Computed values

Formula; System; Theory; Remark; Result
V_O–F pair near the orthorhombic HfO2(100)/amorphous SiO2 heterointerface; 0.3 Å into the orthorhombic HfO2 from interface 1; r2SCAN; "one site in one model; not checked against measurements"; "binding energy (positive if bound) relative to a free F atom (Fermi level at the VBM of orthorhombic HfO2) 3.35 eV; binding energy (positive if bound) relative to a free F atom (Fermi level at mid-gap of orthorhombic HfO2) 5.80 eV; binding energy (positive if bound) relative to a free F atom (Fermi level at the CBM of orthorhombic HfO2) 3.11 eV"
regular C-C bond with added F near the SiO2/4H-SiC interface (polar faces, model 4); 1.1 Å into the 4H-SiC from interface 1, the Si face, (0001), of 4H-SiC against SiO2; r2SCAN; "one site in one model; the passivant doesn't stay bonded at the defect; the defect moves or rebonds away from this site; not checked against measurements"; "energy gain on capture of a free F atom (positive if bound) without change of the charge state 0 2.02 eV; Eb(F) (free-atom reference, EF = EV of 4H-SiC, positive if bound) 3.20 eV"
•As≡Ga3 dangling bond with an added F, near the interface of HfO2 on GaAs(110); 1.1 Å into the GaAs from interface 2, the lower (110) face of GaAs against HfO2; HISS; "one site in one model; the site was built around H, so may be tight; a lower structure may be missing; the passivant also bonds to other atoms; a nearby site is lower; a lower state of another sort isn't counted; not checked against measurements"; energy gain on capture of a free F atom (positive if bound) without change of the charge state 0 3.05 eV